DFT results

We ran rVV10 on SrGe₃Te₄ in Pm, #6 and found that its strong-absorption onset (α = 10 μm⁻¹) is 1.038 eV, its reflectance R at λ = 589 nm is 55.60 %, its n(589 nm) is 4.374, its k at 589 nm is 3.245, its n(193 nm) is 1.106 and its k at 193 nm is 1.720.

When Mg₂AsN₃ in Cmc2₁, #36 (sheared by +2.25% between the [100] and [001] axes) is calculated with DD-r²SCANH, the strong-absorption onset (α = 10 μm⁻¹) is 6.002 eV, the reflectance R at λ = 589 nm is 11.35 %, the n(589 nm) is 2.016, the k at 589 nm is 0.000, the n(193 nm) is 2.704 and the k at 193 nm is 0.301.